Simulation summary

| compound | symmetry | case | method | remark | result |
|---|---|---|---|---|---|
| Hf5Se4 | I4/m | S-for-Se substitution (SSe), 1 of 12 replaced | DFT-r2SCAN | - | DOS within ~0.4 eV of EF 0.476 states/eV per atom |
| Sc4AgAuHgAl | C2/m | - | r2SCAN+D3(BJ) | - | DOS within ~0.4 eV of EF 0.719 states/eV per atom |
| Ti3Cu4Al | Pmm2 | Ge substituting for Al, 1 in 4 | optB88-vdW | - | DOS within ~0.4 eV of EF 0.639 states/eV per atom |
| tetragonal FeSi2 | - | - | DFT-PBEsol | - | DOS within ~0.4 eV of EF 0.405 states/eV per atom |
| Fe2CoPt3 | P4/mmm | - | HISS | doubtful: it relaxed to a cell whose proportions differ from the given one's by over 8% | DOS within ~0.4 eV of EF 0.276 states/eV per atom; spin polarization near the Fermi level -31.31 %; highest spin moment of any atom 3.550 Bohr magnetons |
| CaInGe | P63/mmc | neutral vacancy on the In sublattice (VIn), 36 atoms/cell | DFT-HSE06 | - | DOS within ~0.4 eV of EF 0.166 states/eV per atom |
| RuCo2PtAl4 | C2/m | Zn-for-Co substitution (ZnCo), 1 of 8 replaced | DFT-PBEsol | - | DOS within ~0.4 eV of EF 0.339 states/eV per atom; spin polarization near the Fermi level 1.87 %; total spin magnetic moment of the cell 1.175 Bohr magnetons; highest spin moment of any atom 0.371 Bohr magnetons |
| CuNiO2 | P63/mmc | Co-for-Ni substitution (CoNi), 1 of 8 replaced | DFT-r2SCAN | - | DOS within ~0.4 eV of EF 0.390 states/eV per atom; spin polarization near the Fermi level 92.28 %; total spin magnetic moment of the cell 7.003 Bohr magnetons; highest spin moment of any atom 1.141 Bohr magnetons |
| RhNiP | P4/nmm | Au substituting for Ni, 1 in 8 | DFT-PBEsol | - | DOS within ~0.4 eV of EF 0.251 states/eV per atom |
| AuNbS3 | P21/m | - | rVV10 | doubtful: the average over energy may be far from the value at the Fermi level itself, and can even change the other way | DOS within ~0.4 eV of EF 0.141 states/eV per atom |
| CaFeIrP2 | I-4m2 | - | DFT (LDA) | - | DOS within ~0.4 eV of EF 0.491 states/eV per atom |
| TaCr2 | Fd-3m | - | DFT (LDA) | - | DOS within ~0.4 eV of EF 1.100 states/eV per atom |
| V7Co6 | R-3m | - | DFT (LDA) | - | DOS within ~0.4 eV of EF 1.216 states/eV per atom |
| Mo4Cr3 | Cmmm | W-for-Mo substitution (WMo) (14-fold site), 1 of 16 replaced | OFR2 | - | DOS within ~0.4 eV of EF 0.959 states/eV per atom |
| Nb2CuSn | P4/mmm | - | r2SCAN+SOC | - | DOS within ~0.4 eV of EF 0.441 states/eV per atom |
| SrCo2GeP | I4mm | - | DFT-HSE06 | - | DOS within ~0.4 eV of EF 0.287 states/eV per atom |
| Ta2Co3Al3 | P-4m2 | Fe-for-Co substitution (FeCo) (next to 6 Al, 2 Co and 4 Ta), 1 of 12 replaced | DFT-HSE06 | doubtful: the cell isn't fully relaxed | DOS within ~0.4 eV of EF 0.282 states/eV per atom; spin polarization near the Fermi level -12.77 %; total spin magnetic moment of the cell 27.71 Bohr magnetons; highest spin moment of any atom 3.312 Bohr magnetons |
| Mg3ZnAl3 | P63/m | - | DFT-r2SCAN | doubtful | DOS within ~0.4 eV of EF 0.349 states/eV per atom |
| Pd5Al3 | Pbam | - | mBEEF | - | DOS within ~0.4 eV of EF 0.321 states/eV per atom |
| CaAuAl | Pnma | neutral Al-on-Ca antisite, 24-atom cell | HLE17 | - | DOS within ~0.4 eV of EF 0.446 states/eV per atom |
| LaIrPtGa2 | Cmme | - | DFT-HSE06 | - | DOS within ~0.4 eV of EF 0.395 states/eV per atom |
| Zr6VSb2 | P31m | neutral vacancy on the Zr sublattice (v_Zr) (11-fold site), 27 atoms/cell | MS1 | doubtful: the average over energy may be far from the value at the Fermi level itself, and can even change the other way | DOS within ~0.4 eV of EF 0.915 states/eV per atom |
| YHf5N6 | C2/m | - | DFT-HSE06 | - | DOS within ~0.4 eV of EF 0.234 states/eV per atom |
| Ba2YAg3Bi4 | P-4m2 | neutral vacancy on the Ba sublattice (VBa), 30 atoms/cell | DFT-PBEsol | - | DOS within ~0.4 eV of EF 0.346 states/eV per atom |